Compound, Method, Remark, Result
"a-Mo-Ta (41 at.% Ta, balance Mo)", r²SCAN, a learned potential made the glass, mass density 12.70 g/cc; average CN 12.8; mean bond length ⟨d⟩ 2.936 Å; formation energy per atom 0.224 eV/atom
amorphous Sn29In28Zr25Ga18 oxide, r²SCAN+rVV10, a learned potential made the glass, mass density 6.153 g/cc; Young's modulus 122 GPa; mean coordination of the cations 5.78; mean bond length ⟨d⟩ 2.084 Å; formation energy per atom -2.31 eV/atom
non-crystalline Ta-Ge-Ti-Zr-O (cation ratio Ta:Ge:Ti:Zr = 42:28:19:11), r²SCAN+rVV10, a learned potential made the glass, mass density 5.660 g/cc; Young's modulus 82.5 GPa; mean coordination of the cations 5.15; mean bond length ⟨d⟩ 1.915 Å; formation energy per atom -2.78 eV/atom
"a-Zr-Nb (22 at.% Nb, balance Zr)", r²SCAN, a learned potential made the glass, mass density 6.847 g/cc; average CN 12.4; mean bond length ⟨d⟩ 3.165 Å; formation energy per atom 0.150 eV/atom
amorphous Co58B23Hf10Nb9, r²SCAN, a learned potential made the glass, mass density 9.406 g/cc; mean bond length ⟨d⟩ 2.488 Å; formation energy per atom -0.127 eV/atom
"non-crystalline Se-Ge-As-Te (22 at.% Ge, 13 at.% As and 6 at.% Te, balance Se)", r²SCAN+rVV10, a learned potential made the glass, mass density 4.343 g/cc; Young's modulus 15.4 GPa; average CN 2.58; mean bond length ⟨d⟩ 2.417 Å; formation energy per atom -0.129 eV/atom
amorphous Ge50Zn40Ga10 oxide, r²SCAN+rVV10, a learned potential made the glass, mass density 4.883 g/cc; Young's modulus 78.6 GPa; mean coordination of the cations 4.46; mean bond length ⟨d⟩ 1.880 Å; formation energy per atom -1.72 eV/atom
amorphous Si76Ba14Al10 oxynitride with 16% N, r²SCAN+rVV10, a learned potential made the glass, mass density 2.986 g/cc; Young's modulus 73.9 GPa; mean coordination of the cations 4.44; mean bond length ⟨d⟩ 1.928 Å; formation energy per atom -2.72 eV/atom
non-crystalline Si0.58Ca0.28Al0.14O1.483N0.112, r²SCAN+rVV10, a learned potential made the glass, mass density 2.704 g/cc; Young's modulus 80.8 GPa; mean coordination of the cations 4.58; mean bond length ⟨d⟩ 1.934 Å; formation energy per atom -2.99 eV/atom
non-crystalline Al31.8La6.7Ba6.3O37.5N17.7, r²SCAN+rVV10, a learned potential made the glass, mass density 4.164 g/cc; Young's modulus 113 GPa; mean coordination of the cations 4.92; mean bond length ⟨d⟩ 2.194 Å; formation energy per atom -2.63 eV/atom
non-crystalline Si-Li-Ti-O (cation ratio Si:Li:Ti = 53:35:12), r²SCAN+rVV10, a learned potential made the glass, mass density 2.575 g/cc; Young's modulus 76.7 GPa; mean coordination of the cations 4.14; mean bond length ⟨d⟩ 1.800 Å; formation energy per atom -2.89 eV/atom
amorphous Si71La19Sr10 oxide, r²SCAN+rVV10, a learned potential made the glass, mass density 3.429 g/cc; Young's modulus 69.4 GPa; mean coordination of the cations 4.79; mean bond length ⟨d⟩ 1.988 Å; formation energy per atom -3.17 eV/atom
"non-crystalline Se-As-Ge (24 at.% As and 21.5 at.% Ge, balance Se)", a learned potential, -, mass density 4.194 g/cc; atomic number density 32.96 atoms/nm³; mean coordination number (MCN) 2.685
amorphous Sb38As22Te40, r²SCAN+rVV10, a learned potential made the glass, mass density 5.813 g/cc; Young's modulus 22.8 GPa; average CN 2.78; mean bond length ⟨d⟩ 2.802 Å; formation energy per atom 0.0539 eV/atom
non-crystalline Al15.8Hf10.7Zr10.3O58.1N5.1, r²SCAN+rVV10, a learned potential made the glass, mass density 6.011 g/cc; Young's modulus 147 GPa; mean coordination of the cations 5.53; mean bond length ⟨d⟩ 2.015 Å; formation energy per atom -3.31 eV/atom
non-crystalline Si-Zn-O (cation ratio Si:Zn = 65:35), r²SCAN+rVV10, a learned potential made the glass, mass density 3.028 g/cc; Young's modulus 63.6 GPa; mean coordination of the cations 3.98; mean bond length ⟨d⟩ 1.743 Å; formation energy per atom -2.59 eV/atom